Computed values

| crystal | space group | functional | result |
|---|---|---|---|
| Sn2InLa6 | P-62m, #189 | DFT-r2SCAN | C11 68.1 GPa; C12 33.5 GPa; C13 32.6 GPa; C33 61.7 GPa; C44 20.9 GPa |
| IrCuCa3O6 | C2/c, #15 | DFT-r2SCAN | C46 5.8 GPa |
| Ir2AlO6 | P321, #150 | DFT-r2SCAN | C11 455 GPa; C12 193 GPa; C13 207 GPa; C33 293 GPa; C44 181 GPa; C14 0.0 GPa |
| In4Sr9 | I4/m, #87 | DFT-r2SCAN | C11 30.1 GPa; C12 17.4 GPa; C13 15.9 GPa; C33 39.0 GPa; C44 15.8 GPa; C66 2.2 GPa |
| ZrNb2Ge2 | P4/mbm | DFT-r2SCAN | C11 318 GPa; C12 95.6 GPa; C13 103 GPa; C33 277 GPa; C44 110 GPa; C66 94.9 GPa |
| Nb2KPS10 | Pca2_1, #29 | r²SCAN+rVV10 | C44 4.9 GPa; C55 7.4 GPa; C66 15.9 GPa |
| C14H18Cl2N6O6Pd | P-1 | r²SCAN+rVV10 | C11 30.0 GPa; C12 9.7 GPa; C13 4.3 GPa; C22 24.7 GPa; C23 6.4 GPa; C33 25.3 GPa |
| Mn3B | I-4 | DFT-r2SCAN | C16 23.4 GPa |
| Bi2InTi8 | C2/m, #12 | DFT-r2SCAN | C44 47.1 GPa; C55 37.3 GPa; C66 67.3 GPa; C15 -8.1 GPa; C25 27.9 GPa; C35 -13.2 GPa |
| VMnCoPt | Pmmm | DFT-r2SCAN | C44 142 GPa; C55 134 GPa; C66 120 GPa |
| HfCrTe4 | P2/m, #10 | r²SCAN+rVV10 | C44 12.5 GPa; C55 12.3 GPa; C66 22.5 GPa; C15 -5.8 GPa; C25 4.7 GPa; C35 0.1 GPa |
| C9H14O2 | P2_1, #4 | r²SCAN+rVV10 | C46 -1.9 GPa |
| FeP3 | P-1 | DFT-r2SCAN | C24 -15.6 GPa; C25 4.1 GPa; C26 -35.9 GPa; C34 -0.1 GPa; C35 -20.6 GPa; C36 -0.8 GPa |
| VMgN2 | P2/c, #13 | DFT-r2SCAN | C46 -19.7 GPa |
| C18H20Ag2N4O6S2 | P-1 | r²SCAN+rVV10 | C24 0.2 GPa; C25 -0.2 GPa; C26 0.0 GPa; C34 7.7 GPa; C35 -6.1 GPa; C36 -3.4 GPa |
| Al3MnMg2S8 | R-3m, #166 | DFT-r2SCAN | C11 144 GPa; C12 60.1 GPa; C13 48.8 GPa; C33 156 GPa; C44 19.0 GPa; C14 21.7 GPa |
| KGeON | Pca2_1, #29 | DFT-r2SCAN | C11 151 GPa; C12 56.4 GPa; C13 37.9 GPa; C22 116 GPa; C23 45.8 GPa; C33 206 GPa |
| La4AsP2S | Imma, #74 | r²SCAN+rVV10 | C11 137 GPa; C12 70.8 GPa; C13 27.0 GPa; C22 138 GPa; C23 27.2 GPa; C33 185 GPa |
| V3Hf2P2 | C2/m, #12 | DFT-r2SCAN | C11 280 GPa; C12 119 GPa; C13 112 GPa; C22 300 GPa; C23 134 GPa; C33 301 GPa |
| In2Mg8Sb | C2/m, #12 | DFT-r2SCAN | C46 -1.3 GPa |
| MnSc2Si2 | C2/m, #12 | DFT-r2SCAN | C44 82.9 GPa; C55 74.7 GPa; C66 92.5 GPa; C15 -4.6 GPa; C25 -3.1 GPa; C35 7.1 GPa |
| Mg5BaSi2 | Immm, #71 | DFT-r2SCAN | C44 29.6 GPa; C55 47.7 GPa; C66 36.7 GPa |
| In8CuMg2 | P4/mmm, #123 | DFT-r2SCAN | C11 72.5 GPa; C12 35.2 GPa; C13 40.8 GPa; C33 62.0 GPa; C44 3.0 GPa; C66 15.2 GPa |
| GaInMnO4 | Imma, #74 | r²SCAN+U | C44 84.7 GPa; C55 73.6 GPa; C66 60.2 GPa |
| Hf2RuPd | P4/mmm | DFT-r2SCAN | C11 282 GPa; C12 125 GPa; C13 149 GPa; C33 235 GPa; C44 62.2 GPa; C66 57.8 GPa |
| AlZr2Hf | P4/mmm, #123 | DFT-r2SCAN | C11 178 GPa; C12 42.1 GPa; C13 88.9 GPa; C33 136 GPa; C44 88.4 GPa; C66 32.0 GPa |
| Ga2CuPt4Y | R-3m, #166 | DFT-r2SCAN | C11 253 GPa; C12 153 GPa; C13 110 GPa; C33 154 GPa; C44 44.7 GPa; C14 -18.0 GPa |
| Pt3La2 | Immm, #71 | DFT-r2SCAN | C44 15.3 GPa; C55 31.1 GPa; C66 32.0 GPa |
| Al2SrGe2O8 | P-3, #147 | DFT-r2SCAN | C11 162 GPa; C12 79.7 GPa; C13 54.4 GPa; C33 132 GPa; C44 30.2 GPa; C14 1.1 GPa |
| C7H14BiNO2S2 | P2_1, #4 | r²SCAN+rVV10 | C46 -0.9 GPa |
| AgCuPd4 | P4/mmm, #123 | DFT-r2SCAN | C11 253 GPa; C12 96.0 GPa; C13 148 GPa; C33 195 GPa; C44 78.6 GPa; C66 30.2 GPa |
| InMnSc2C | P4/mmm, #123 | DFT-r2SCAN | C11 232 GPa; C12 26.9 GPa; C13 55.1 GPa; C33 194 GPa; C44 88.7 GPa; C66 58.2 GPa |